Simulation summary

YbMg2Sb2 (space group P-3m1), (0001) surface, 22.2 Å film by DFT-PBEsol → avg. NN distance rNN 2.885 Å, slab thickness between the outermost nuclei 19.78 Å, shortest nearest-neighbor distance 2.747 Å
eta-AuSn4 (space group Ccce), (001)-oriented surface, d_slab = 6.7 Å by DFT-PBE → avg. NN distance rNN 2.736 Å, slab thickness between the outermost nuclei 4.898 Å, shortest nearest-neighbor distance 2.722 Å
Nb4AlTe8 (space group F-43m), (001) surface, 16.9 Å film by DFT-PBE → avg. NN distance rNN 2.704 Å, slab thickness between the outermost nuclei 14.51 Å, shortest nearest-neighbor distance 2.653 Å
matlockite-type BaFI (space group P4/nmm), (100)-oriented surface, d_slab = 13.8 Å by DFT-PBEsol → avg. NN distance rNN 2.902 Å, slab thickness between the outermost nuclei 11.93 Å, shortest nearest-neighbor distance 2.534 Å